formula  space group  case  functional  remark  result
orthorhombic ordered Ge0.5Si0.5O2  Cmmm  Al substitutional on Ge, 1 in 4  DFT-PBE  -  unit cell dimension a 6.097 angstrom; cell length b 6.215 angstrom; lattice parameter c 2.793 angstrom; average distance from the dopant site to its 6 nearest neighbors 1.896 angstrom; relative change in volume per atom -0.535 %
tetragonal WSi2  -  -  DFT (LDA)  -  N(E) within ~0.4 eV of EF 0.137 states/eV per atom
trigonal HgCd2S2Se  P3m1  Cu substitutional on Cd (next to 1 S and 3 Se), 1 in 8  HSE06+D3(BJ)  doubtful  total spin magnetic moment of the cell 0.000 μ_B; maximum spin magnetic moment on a single atom 0.000 μ_B
monoclinic W2MoS6  Cm  isolated sheet, 2 layers  SevenNet-l3i5+D3(BJ) (machine-learned potential)  -  cleaving energy 0.57 J m-2
HfTa2C3  Immm  -  PET-OMat-S (machine-learned potential)  -  arithmetic mean of the Voigt and Reuss shear moduli 189.3 GPa; VRH Young's modulus 465.3 GPa; VRH Poisson's ratio 0.229; polycrystalline longitudinal sound velocity 6.256 km s⁻¹; vt (polycrystal) 3.710 km s⁻¹; elastic Debye temperature θD 540.4 K
W2MoTe3SSe2  -  sheet  HSE06@PBE  -  calculated E_gap 1.68 eV
monoclinic In2Ga3AlAs5P  Cm  -  MACE-MPA-0 (machine-learned potential)  -  heat of formation -0.33 eV per atom
zinc-blende AlAs  F-43m  Sn substituting for As, 1 in 16  PET-OMat-S (machine-learned potential)  -  substitution energy E_sub 2.25 eV
monoclinic Mg4CdHgZn2S8  Cm  -  DFT-PBEsol  -  average volume per atom 22.3 A^3/atom
tetragonal NbP  I41md  (110)-oriented surface, 8.2 Å film  DFT-PBE  -  workfunction 3.78 eV
sinoite (Si2N2O)  -  Bi substitutional on Si, 8.33% Bi  DFT-PBE  -  total spin magnetic moment of the cell 1 μ_B; maximum spin magnetic moment on a single atom 0.177 μ_B
AlB3N2P2  P21/m  -  PBE+D3(BJ)  -  hole eff. mass (directional harmonic avg.) 0.464 mₑ